First-principles data

According to r²SCAN+rVV10, HgCd2F6 (space group Immm, orthorhombic) has an energy separation between the highest and second-highest valence bands at the VBM k-point of 0.18 eV, a minimum energy separation to the next conduction band for states near the CBM of 4.13 eV, a minimum VB1–VB2 splitting over states near the VBM of 0.07 eV, an absolute CBM offset between spin channels of 0.00 eV and a splitting between the spin-up and spin-down valence band maxima of 0.00 eV.
According to VASP (PBEsol), CuGaS2 doped to 10^18.5 cm⁻³ with lithium, grown at 950 °C in 10^−1.5 bar of hydrogen with anion and copper shares of 1 and 1 respectively, and subsequently annealed at 375 °C (remark: hydrogen from H2 or its compound with the anion, whichever gives it the lower chemical potential) has a dopant supersaturation of -0.848 eV.
According to RPBE harmonic vibrations, Pt3In on Re(0001) at 250 °C and +0.5% strain has a metal–CO stretching wavenumber at the top site of 423 cm⁻¹ and a C–O stretch frequency of on-top CO of 2036 cm⁻¹.
According to r²SCAN+U, Mn2FeTaO6 (space group R3) has a magnetic moment per atom of 0.00 μB per atom.
According to r2SCAN meta-GGA, Dy6Ni16Si7 (space group R3m, rhombohedral) has an atomic volume of 13.8 Å3/atom.
According to PBE+D3, GaZrTaO6 (space group P42nm) has a ρ of 6.94 g/cm3.
At the r2SCAN meta-GGA level, DyPtSn (space group P-62m, hexagonal) (remark: 4f moments left out) shows a magnetic moment per atom of 0.00 μB per atom.
At the r²SCAN+rVV10 level, Pd3P2S8 (space group P-3m1) shows a heat of formation of -0.38 eV per atom.
According to r²SCAN+rVV10, NaBa2Pt (space group P3m1, trigonal) has a ρ of 4.36 g/cm3, a cohesive energy Ec of 3.36 eV per atom and a density of states at the Fermi level of 0.587 per eV per atom.
According to r²SCAN+rVV10, Pb2Ti7SnO20 (space group P2/c, monoclinic) has a ρ of 6.03 g/cm3, an energy above the lowest-energy combination of other phases of 8 meV per atom and a cohesive energy Ec of 6.13 eV per atom.
According to r²SCAN+rVV10, CaI2 (space group P-3m1) has a heat of formation of -1.85 eV per atom. As measured, it has a formation enthalpy of -535.9 kJ/mol (298 K).
According to VASP (RPBE), Ir3Ru/Ru(0001) under −1.2% strain at 85 °C and 10000 Pa (remark: counted from water less hydrogen) has a ΔE_O of 0.95 eV.
At the r2SCAN meta-GGA level, Ca3Mg2Bi2Te2 (space group R-3m, rhombohedral) shows a magnetic moment per atom of 0.00 μB per atom.
At the r2SCAN meta-GGA level, CsCaZrF7 (space group Cmcm, orthorhombic) shows a heat of formation of -3.97 eV per atom.
According to our DFT code (PBE), Pd3Ru on Ir(111) at 250 °C and +1% strain has a d-band center of -2.40 eV, a lowest second-layer exchange energy of -0.27 eV, an Ead of CO of -2.12 eV, a metal–CO stretching wavenumber at the top site of 480 cm⁻¹ and a C–O stretch frequency of on-top CO of 1991 cm⁻¹.
According to r2SCAN meta-GGA, the (001) surface of DyNiGe2 (space group Cmcm) (no spin) has a surface energy per unit area of 1.07 J m⁻².
At the DFT (PBE) level, Pa3Ta (space group Pm-3m, cubic) shows a ρ of 15.13 g/cm3, an energy above the lowest-energy combination of other phases of 222 meV per atom, a cohesive energy Ec of 7.02 eV per atom and a density of states at the Fermi level of 1.66 per eV per atom.
According to r2SCAN meta-GGA, Zn4P6N12S (space group I-43m, cubic) has a calculated energy band gap of 4.79 eV.
According to r2SCAN meta-GGA, ZrNiAl (space group P-62m, hexagonal) has an atomic volume of 15.8 Å3/atom.
At the HSE (33% exact exchange) defect energies with mass action level, lithium-doped CuI with a dopant concentration of 10^15.5 cm⁻³, grown at 210 °C with anion share 0.8 and a hydrogen partial pressure of 10^0 bar (remark: hydrogen from H2 or its compound with the anion, whichever gives it the lower chemical potential) shows a log₁₀(p/cm⁻³) of 20.08, a log₁₀(solubility/cm⁻³) of 20.28 and a dopant supersaturation of -0.458 eV.
According to r²SCAN+rVV10 (on a learned potential's structures, which DFT didn't relax again where its forces were small, with any size correction from that potential's own relaxations), CsTl4Cl5 (space group P4/m, tetragonal) (ion: Cl, by: vacancy, directions: 3) has an activation barrier for chlorine vacancy migration in three dimensions of 0.27 eV.
According to HSE06 defect energies with PBEsol spin-orbit shift, Cd-doped InSe (10^15.2 cm⁻³) grown at 300 °C with an anion share of 1 has an acceptor transition level relative to the VBM of 0.137 eV.
According to r2SCAN meta-GGA, EuCuTeF (space group P4/nmm, tetragonal) (remark: the magnetic order is undecided) has a magnetic moment per atom of 1.75 μB per atom.
According to HSE (33% exact exchange) with charged-cell correction, beryllium-doped GaP containing 20 mol% GaAs, with a dopant concentration of 10^18.95 cm⁻³, grown at 1000 °C and anion share 0.45 has an acceptor transition level relative to the VBM of 0.0355 eV.
At the r²SCAN+rVV10 level, Rb2BaTe2 (space group P-3m1) shows a heat of formation of -1.49 eV per atom.
At the r²SCAN+rVV10, averaged at 300 K level, LiInF4 (space group Pbcn, orthorhombic) shows an avg. mh* of 9.35 m₀.
According to r2SCAN meta-GGA, TlBi (space group Pm-3m, cubic) has a heat of formation of 0.12 eV per atom.
According to HSE06 hybrid DFT, Li2CeAs2 (space group P-3m1, trigonal) has a calculated smallest direct band-gap energy Eg,dir of 1.62 eV.
At the r²SCAN with spin-orbit coupling level, Rb2Ba2Te3 (space group I2_13, cubic) shows a valence-band-edge spin splitting calculated with r²SCAN of 1 meV, a r²SCAN spin-splitting energy ΔE at the CBM of 1 meV and a valley splitting energy at the top of the valence band with the r2SCAN meta-GGA of 0.000 meV.
At the r2SCAN meta-GGA level, Co2PtCu (space group R-3m, rhombohedral) shows an energy above the lowest-energy combination of other phases of 18 meV per atom and a density of states at the Fermi level of 0.49 per eV per atom.
According to DFT (PBE), NbRh3 (space group Pm-3m) has a magnetic moment per atom of 0.00 μB per atom.
At the r2SCAN meta-GGA level, Rh3Zn2Ge (space group P-3m1, trigonal) shows a heat of formation of -0.57 eV per atom.